{"formula": "P_1 on Al(111)", "xc": "r2SCAN+rVV10", "minimum adatom–Al distance in the ground-state adsorption geometry [angstrom]": 2.34, "adatom z coordinate at its ground-state site, with the clean surface's topmost atom at z = 0 [angstrom]": 1.64, "magnitude of the Hirshfeld atomic spin population N↑ − N↓ of the adatom at the minimum-energy site [Bohr magnetons]": 0.00, "E(hcp) − E(fcc) [eV]": 0.186}